- InGa3Se2S2 in P3m1: r²SCAN+D3(BJ) (remark: doubtful: it includes the strain energy of another functional's geometry) energy of formation -0.73 eV/atom
- Hf2Zr2N3 in R3m: PBEsol (remark: doubtful) density of states within about 0.4 eV of the Fermi level 0.434 states/eV per atom
- PbGeCTe in P3m1, 2D form, 1-layer-thick film: PBE density of states within about 0.2 eV of the Fermi level 0.227 states/eV per atom
- ordered NbS0.5Te1.5, 2D form: r²SCAN (remark: doubtful) work function 5.25 eV
- rock-salt SrTe in Fm-3m, (110) surface, 11.9 Å film: LAK ionization energy 4.26 eV
- SrCaSi (0 1 0) surface in Pnma, 9.8 Å thick film: PBE ionization energy 2.01 eV
- ordered Ga0.5Al0.5As in P3m1, silicon substitutional on arsenic (site 1 of 6), 1 out of 18: PBE (remark: doubtful) net spin moment of the cell 0.323 μB, largest spin moment on one atom 0.027 μB
- Pt2NiCd in C2/m: LDA shortest distance between two atoms 2.630 Å
- CaCo2As2 in I4/mmm, neutral calcium vacancy, 25-atom supercell: PBE density of states within about 0.4 eV of the Fermi level 0.666 states/eV per atom, spin polarisation near the Fermi level 11.20 %, net spin moment of the cell 6.007 μB, largest spin moment on one atom 0.601 μB
- YNi2Ge2 (1 0 0) surface in I4/mmm, 8.1 Å thick film: LDA work function 4.27 eV
- W2Re (0 0 1) surface in Fmmm, 13.2 Å thick film: PET-OMat-S (machine-learned potential) surface energy 3.15 J/m2
- VFeCoAl in F-43m, (110) surface, 7.9 Å film: PBE+rVV10L (remark: doubtful: it includes the strain energy of another functional's geometry) surface energy 2.60 J/m2